Simulation summary

- RuRh3 (P-6m2): SevenNet-0 (machine-learned potential) (remark: without LO-TO splitting) top zone-centre optical mode 217 1/cm
- BaSbAsO6 (P312): PET-OMAD-S+D3(BJ) (machine-learned potential) (remark: without LO-TO splitting) top zone-centre optical mode 677 1/cm
- CaPb2SnTe4 (P4/mmm): DFT-PBEsol (remark: without LO-TO splitting) top zone-centre optical mode 152 1/cm
- HfSi2 (P6222): PET-MAD-S 1.6 (machine-learned potential) (remark: without LO-TO splitting) top zone-centre optical mode 330 1/cm
- Y2GeO5 (Cmc21), (001) biaxial strain, ε = +2%: DFT-r2SCAN (remark: without LO-TO splitting) top zone-centre optical mode 814 1/cm
- Ta2Si (P-3m1), -3% biaxial strain in the (10-10) plane, other dimensions held: DFT-PBEsol (remark: without LO-TO splitting) top zone-centre optical mode 466 1/cm
- Ga5As4Sb (R3m), 3 GPa: DFT-r2SCAN (remark: without LO-TO splitting) top zone-centre optical mode 286 1/cm
- Sn2O3 (C2/m), (001) biaxial strain, ε = +1%: HSE06+D3(BJ) (remark: without LO-TO splitting) top zone-centre optical mode 698 1/cm
- KVOBr3Cl (P1): rVV10 (remark: without LO-TO splitting) top zone-centre optical mode 905 1/cm
- PtSe (R3m), (0001) in-plane biaxial strain of +3%, no out-of-plane cell relaxation: PET-OMAD-S (machine-learned potential) (remark: without LO-TO splitting) top zone-centre optical mode 197 1/cm
- Ti3Pd5 (P4/mmm), (110) biaxial strain, ε = +1.6%: MEAM (force field) (remark: without LO-TO splitting) top zone-centre optical mode 253 1/cm
- NaBVO4 (I-4): DFT-HSE06 (remark: without LO-TO splitting) top zone-centre optical mode 989 1/cm
- Al3N2P (P3m1): BEEF-vdW (remark: without LO-TO splitting) top zone-centre optical mode 703 1/cm
- SrCaNI (R-3m): PET-OMAD-S+D3(BJ) (machine-learned potential) (remark: without LO-TO splitting) top zone-centre optical mode 471 1/cm
- SbNTe (P21/c), +3% biaxial strain in the (001) plane, other dimensions held: PET-OMat-S+D3(BJ) (machine-learned potential) (remark: doubtful: it relaxed to a cell whose proportions differ from the given one's by over 8%; without LO-TO splitting) top zone-centre optical mode 2410 1/cm
- CsF2 (I4/mmm): DFT-PBEsol (remark: doubtful: the cell may not be fully relaxed; without LO-TO splitting) top zone-centre optical mode 303 1/cm